We ran r2SCAN meta-GGA on VP2 (space group C2/m) (+1.6% uniaxial strain along [001], other dimensions held) and found that its minimum optical phonon frequency ω_min at the Γ point (imaginary modes negative) is 221.8 1/cm. We ran GAM on Ga3Al3P2Sb4 (space group P3m1) (remark: without LO-TO splitting) and found that its highest-frequency Γ mode without LO–TO splitting is 409 1/cm. We ran HSE06 hybrid DFT on In2B3N5 (space group I-4m2) (remark: without LO-TO splitting) and found that its highest-frequency Γ mode without LO–TO splitting is 1071 1/cm. We ran ωB97X on SrCaBr4 (space group Cmmm) (on the lattice of SrCaCl4) and found that its theoretical band gap is 10.46 eV. We ran HSE06 hybrid DFT on NaGeCl3 (space group R3c) and found that its theoretical band gap is 4.76 eV. When LaCu2AsP (space group I4mm) is calculated with MS1, the electronic density of states near the Fermi level (within about 0.2 eV) is 0.313 states/eV per atom. When SiBr2Cl (space group C2/m) is calculated with HSE06+D3 (remark: without LO-TO splitting), the highest-frequency Γ mode without LO–TO splitting is 593 1/cm. We ran HISS+SOC on In5NP3As (space group Imm2) (-3% uniaxial strain along [100]) and found that its mean atomic volume is 22.9 Å³/atom.